| compound | symmetry | method | result |
|---|---|---|---|
| CsSi3O6(OH) | No. 19 | r²SCAN shifted to the HSE06 gap | refractive index at 589 nm (along a) 1.53; refractive index at 589 nm (along b) 1.53; refractive index at 589 nm (along c) 1.55 |
| La2Ag2Ti3O10 | No. 139 | r²SCAN shifted to the HSE06 gap | refractive index at 589 nm (across c) 2.28; refractive index at 589 nm (along c) 2.36 |
| NaPu(SO4)2 | No. 82 | r²SCAN shifted to the HSE06 gap | refractive index at 589 nm (across c) 1.72; refractive index at 589 nm (along c) 1.71 |
| FeH2Br5 | No. 11 | r²SCAN+U+rVV10 shifted to the HSE06 gap | refractive index at 589 nm (at 14° from a) 1.89; refractive index at 589 nm (at 28° from c) 1.96; refractive index at 589 nm (along b) 2.08 |